Q: What does RPBE//rev-vdW-DF2 give for RhCl(CO)₂* → RhCl(CO)* + CO* on Rh(211) with 7.5 CO/nm² preadsorbed (slab area 1.07 × 10⁻¹⁴ cm² per cell) (remark: the saddle has no imaginary mode on a rigid slab; any barrier to entering the layer is left out; the saddle is mainly another motion than the bond's breaking)?
A: The apparent activation barrier, referenced to the gas-phase reactant is -0.67 eV.

Q: What does rev-vdW-DF2 give for the loss of one O atom from adsorbed HCOOH to the Mo(321) surface, leaving CHOH* and O*, at a CH₂CHCH₂ precoverage of 2.7 per nm² (slab area 1.11 × 10⁻¹⁴ cm² per cell) (remark: this method missed its lab check on clean surfaces' barriers; any barrier to entering the layer is left out)?
A: The apparent activation barrier, referenced to the gas-phase reactant is -1.42 eV.

Task: estimate the optB88-vdW//rev-vdW-DF2 result for the reaction CH₃OH* → CH₃O* + H* on Ru(101̄5) precovered with 0.6 p-cymene per nm² (1.69 nm² cell, cymene: p-cymene) (remark: the same calculation in rev-vdW-DF2 missed its lab check on clean surfaces' barriers; the search may have missed a lower arrangement of the layer; any barrier to entering the layer is left out).
Answer: apparent activation barrier, referenced to the gas-phase reactant -0.48 eV

Q: What does optB88-vdW//rev-vdW-DF2 give for the reaction CH3CH2I* → CH3CHI* + H* on Ir(111) precovered with 1.9 (EtCp) per nm² (1.61 nm² cell) (remark: the same calculation in rev-vdW-DF2 missed its lab check on clean surfaces' barriers; any barrier to entering the layer is left out; a reactant or product has no intact minimum)?
A: The apparent activation barrier, referenced to the gas-phase reactant is 0.11 eV.